(2×1)-reconstructed Ge(100) surface with each dimer atom capped by a single H, etch step (*Ge)2(*GeH)Ge(OCH3) + HF(g) → (*Ge)2GeF(OCH3) + *GeH2 (HF breaking the Ge-Ge dimer bond), computational cell spanning 1.28 nm² in the surface plane
functional: RPBE//r2SCAN+rVV10
remark: r2SCAN+rVV10 missed its lab check on barriers
activation barrier (from the adsorbed state): 1.48 eV
transition-state energy (relative to the separated reactants): 1.18 eV
reverse barrier: 1.30 eV

S substituting for Al at the Σ5 (310)[001] symmetric tilt grain boundary in θ-CuAl2, solute coverage of 1.1 nm⁻²
functional: PBEsol + Landauer transport
remark: the same calculation in r2SCAN missed its lab check on pure metals' clean boundaries; may include another fault beside the boundary; may not be converged
specific resistance added to the clean boundary's: 0.19 fΩ m²
specific resistance: 0.637 fΩ m²
mean electron reflection probability: 37.9 %
Landauer conductance per area: 0.5943 ×10¹⁵ S/m²

atomic I on Si-terminated tetragonal WSi2(112) with 4.8 CH3 per nm² preadsorbed, 1.24 nm² of surface per periodic cell
functional: RPBE//rev-vdW-DF2
remark: the same calculation in rev-vdW-DF2 missed its lab check on clean surfaces; the surface itself rearranges
adsorption energy (negative if bound): -0.80 eV
change in adsorption energy from the clean surface (positive if weaker): 1.55 eV

hydroxylated α-Al2O3(0001), with 15.3 bridging OH per nm², Cl atom (in CH3AlClO3; bonded to Al; accepting 2 H bonds from O) of the adsorbed product of the step O-AlMeCl* + O3 → O-AlCl(CH2-OOOH)* (earlier: AlMe2Cl monomer binds at O-H and loses Me as CH4), coverage 0.73 per nm²
functional: r2SCAN ΔSCF on r2SCAN+rVV10 geometries
remark: not checked against measurements; the product may have lower forms
core-level Cl 2p3/2 binding-energy shift (relative to Cl bonded to Al in gaseous AlMe2Cl): -3.08 eV
initial-state part of the Cl 2p3/2 shift (relative to Cl bonded to Al in gaseous AlMe2Cl): -1.89 eV
final-state (screening) part of the Cl 2p3/2 shift (relative to Cl bonded to Al in gaseous AlMe2Cl): -1.19 eV

F-covered AlN(0001) (3 F per 4 topmost Al), C atom (bonded to 3 H and Ga, and to Al of the surface; C-Ga 2.00 Å, C-surface Al 2.13 Å) of intact adsorbed GaMe3, θ = 1.00 nm⁻²
functional: HSE06 ΔSCF on r2SCAN+rVV10 geometries
remark: its lab check passed, but had no case like this; the slab has an unscreened polarization field; the slab's own field lowers the top's lines by roughly 0.55 eV against the substrate's; at best metastable, as a reacted form is lower; a bond of the surface opens
core-level C 1s binding energy (from the vacuum level of the adsorbate-free surface, calibrated to one measured line): 290.31 eV

reaction HfCp2NCl* → HfCp2Cl* + N* on Hf/N-terminated HfN(100)
functional: r2SCAN+rVV10//rev-vdW-DF2
remark: the same calculation in rev-vdW-DF2 missed its lab check; only an estimate, as no saddle converged
activation barrier from the adsorbed reactant: 2.54 eV

hexagonal La2O3 (space group P-3m1), Al on La's site next to N on O's site, charge +4, at a 4-fold site of O, C1 symmetry
functional: HSE06 at r2SCAN's lattice
mean distance from N to 2 O neighbours (for the defect's N): 1.335 Å
mean distance from Al to 3 O neighbours (for the defect's Al): 1.763 Å

anatase TiO2, point defect Cr_Ti, charge +2, spin 1, about Cs symmetry, nucleus: O with 1 Cr at 2.01 Å and 2 Ti at 2.13 to 2.24 Å, 2.01 Å from the atom with the most spin
functional: HSE06
remark: a lower, rearranged state exists; the ground state is unsure
isotropic ¹⁷O hyperfine coupling a: -26.6 MHz
axial ¹⁷O hyperfine coupling b (A∥ = a + 2b): -65.0 MHz
quadrupole coupling eQVzz/h of ¹⁷O: -13.5 MHz
field-gradient asymmetry η: 0.39
net spin on the atom (in its Voronoi cell): 0.879 electrons
net s spin on the atom (in its PAW sphere): 0.013 electrons

α-cristobalite SiO2(101) with 4.9 single silanols per nm², surface O atom (bonded to H and Si, and to Cr of the adsorbate; donating an H bond to O; 0.3 Å below the adsorbate-free surface's top heavy atom) beside the adsorbed product of the step Cr(CO)6 → Cr(CO)5* + CO, coverage 0.61 per nm²
functional: r2SCAN+rVV10
remark: the product may have lower forms
bond length O-H: 0.98 Å
bond length O-Si: 1.65 Å
bond length O-Cr (to the adsorbate): 2.19 Å
hydrogen-bond length from H to its acceptor (donated to O): 2.07 Å

Co growth on Co(0001) by thermal ALD, half-cycle A: CoH(PF3)4, half-cycle B: CH3OH, doses: 10 Pa for 2 s then 100 Pa for 10 s, with 5 s purges
functional: a mean-field microkinetic model on r2SCAN+rVV10//rev-vdW-DF2 (worse than guessing on published processes)
remark: this model missed its lab check; saturation is unsure, as dense layers rebuild the surface; no growth of Co, with solid C favoured; that may be false, as this functional puts deposition too far uphill
net Co growth per cycle (100 °C): 0.014 atoms/nm²

isolated-molecule (gas-phase) reaction Al(CH3CH(CH3)O)(CH3)2 + HI → Al(CH3CH(CH3)O)(CH3)I + CH4
functional: r2SCAN-D4//ωB97X-D3(BJ)
reaction enthalpy at 298 K: -159.1 kJ/mol

pristine Ru(0001), ordered monolayer of the amine C18H39N (R-NH2 → RNH2*, R = octadecyl), 3.97 molecules per square nanometre, with 1 in the computational cell
functional: rev-vdW-DF2
remark: this kind of calculation missed its lab check
monolayer thickness (from the uncoated surface's top atom to the molecules', not counting H): 17.9 Å

antipolar orthorhombic (Pbca) ZrO2 co-doped with 3.12 cat.% Mg and 3.12 cat.% Mo, stress-free, Zr30MgMoO64 SQS supercell, one configuration
functional: r2SCAN+rVV10
remark: not checked against measurements
shortest edge of the pseudocubic cell: 5.023 Å
middle edge of the pseudocubic cell: 5.077 Å
longest edge of the pseudocubic cell: 5.248 Å

amorphous In-Zn oxide (In:Zn = 1:5), O atom (neighbours Zn at 2.02 Å (which has 4 O), Zn at 2.04 Å (5 O), Zn at 2.05 Å (4 O), In at 2.20 Å (6 O), Zn at 2.28 Å (5 O)), defect-free, quenched sample 5, 1 eV broadening, energy scale calibrated to ZnO's measured peak
functional: LAK with a full core hole on r2SCAN geometries
remark: not checked against measurements; a learned potential made the glass
peak cross-section of the O K-edge absorption (1st of 2 peaks): 1.03 Mb
peak cross-section of the O K-edge absorption (2nd of 2 peaks): 1.12 Mb

cubic Ir (space group Fm-3m, No. 225), vacancy-mediated Rh diffusion, replacing iridium, with an iridium-site vacancy as its partner
functional: r2SCAN
Bader charge of Rh (in the lowest state): 0.13 e
magnetic moment of Rh (in the lowest state): 0 μB
relaxation volume (in the lowest state): -5.8 Å³
shortest Rh-Ir distance (in the lowest state): 2.71 Å

interstitial F in amorphous In-Ga-Zn oxide (In:Ga:Zn = 4:1:1), mean over sites
functional: HSE06 (relaxed in HSE06) + transition-state theory with r2SCAN prefactors
remark: a learned potential made the glass; not checked against measurements; a lower hop is often missed; one hop doesn't show how mobile it is
log10 of the lowest-barrier hop's rate per second (charge -1, F moves to another place, at 100 °C): -0.4
log10 of the lowest-barrier hop's rate per second (charge -1, F moves to another place, at 250 °C): 3.4
log10 of the lowest-barrier hop's rate per second (charge -1, F moves to another place, at 400 °C): 5.5

unsupported (111) nanosheet comprising 10 cationic layers of orthorhombic Pca21-HfO2, polarized along c, with OH⁻ and H⁺ bound to the positive and negative surfaces respectively, each at a coverage of 1 per 45 Å²
functional: r2SCAN+rVV10
remark: not checked against measurements; sensitive to the arrangement of H
vacuum level at the polarization's positive face minus that at its negative face: 0.84 eV
change in ionisation energy from the bare film (from the bulk band edge, mean of both faces): -0.63 eV

the aqueous cleavage of the Ge-Ge bond of Ge(GeH3)(OH)2-GeH3 (a cluster model of germanium) by OH⁻, no further explicit waters, etchant at 1 mol/L, associative path
functional: PBE0-D3(BJ)/SMD//B3LYP-D4
remark: this method missed its lab check; the change with temperature is unreliable; with so few waters the barrier may be far off; ωB97M-V's barriers for Ge and SiGe are far above those from measured etch rates
log10 of the Eyring rate per bond in s⁻¹ (80 °C, 1 mol/L of etchant): 5.1

nitrogen dangling bond with two Si neighbours and one Ga neighbour plus an added H atom, near the interface of Si3N4 grown on the polar faces of Al0.25Ga0.75N, 1.1 Å deep in a-Si3N4 beyond interface no. 1 (metal-polar Al0.25Ga0.75N(0001))
functional: HISS
remark: one site in one model; a lower structure may be missing; not checked against measurements
passivation reaction energy (negative if exothermic) exchanging atoms with H2 molecules (Fermi level at mid-gap of Al0.25Ga0.75N): -1.90 eV

diffusion of the interstitial C along the coincidence interface of tetragonal MoSi2(110) with N-terminated TiN(111), 4:9 supercell match, relative rotation 0.1°, with the strain (0.9% and 0.6%) applied to TiN
functional: RPBE
remark: the same calculation in r2SCAN missed its lab check; an idealized interface; some host atoms leave their sites in the lowest form
segregation energy from the same defect in bulk MoSi2 (negative if bound): -3.20 eV

Ta(NMe2)5 adsorbed on bare GaAs(110), adsorbed as the whole molecule, 0.74 per square nanometre
functional: r2SCAN+rVV10
deformation energy of the surface: 0.52 eV
deformation energy of the adsorbate: 1.81 eV
interaction energy of the deformed adsorbate and surface: -3.67 eV
nonlocal dispersion term of the adsorption energy: -0.95 eV

wurtzite AlN with Mg on 25% of the cation sites and Hf on 25% of the cation sites, with the dopants filling whole columns along c, stress-free, Al24Mg12Hf12N48 cell
functional: r2SCAN+rVV10
static permittivity perpendicular to c (at fixed strain): 9.00
static permittivity along c (at fixed strain): 16.22

sublimation 1/3 Cu3(C4H2F3N2)3(s) → CuC4F3H2N2(g) (C4H2F3N2 has SMILES FC(F)(F)c1cc[n-]n1), molecular crystal, SG P21/c, 8 f.u./primitive cell
functional: PBE0-D4//rev-vdW-DF2
remark: the same calculation in rev-vdW-DF2 missed its lab check on differences between like compounds
static sublimation energy (no vibrations): 316.7 kJ/mol
sublimation enthalpy at 298 K (estimated as the static energy minus 2RT): 311.8 kJ/mol

pristine wurtzite ZnO(10-10), F atom (in F5Mo; bonded to Mo; F-Mo 1.83 Å) of reacted MoF6 (split into F5MoO (with O from the slab, on Zn) and F (on Zn)), θ = 0.75 nm⁻²
functional: HSE06 ΔSCF on r2SCAN+rVV10 geometries
remark: not checked against measurements; other products may be lower; less sure, as electrons probably drifted into a level that the hole pulls down
core-level F 1s binding-energy shift (relative to F bonded to Mo in gaseous MoF6): -2.15 eV